When YPdLi4 (F-43m, no. 216) is calculated with PET-MAD-S 1.6 (machine-learned potential), the average volume per atom is 17 Å^3/atom.
We ran OFR2 on ScYO4 (Cm, no. 8) and found that its average volume per atom is 12 Å^3/atom.
When HfTiC (Pmn21, no. 31) is calculated with r²SCAN+SOC, the average volume per atom is 15 Å^3/atom.
We ran PBEsol on GeSi5C6 (P3m1, no. 156) and found that its average volume per atom is 11 Å^3/atom.
We ran GAM on Sr8Pt2PdAu (P-1, no. 2) and found that its average volume per atom is 41 Å^3/atom.
When MoMnFeAl (P4mm, no. 99) (+1.2% biaxial strain in the (100) plane) is calculated with r²SCAN, the average volume per atom is 13 Å^3/atom.
We ran PBEsol on ordered Mg0.75Hg0.25Te (P-43m, no. 215) and found that its average volume per atom is 34 Å^3/atom.
When ScCoIr2B2 (Cccm, no. 66) is calculated with HSE06, the average volume per atom is 12 Å^3/atom.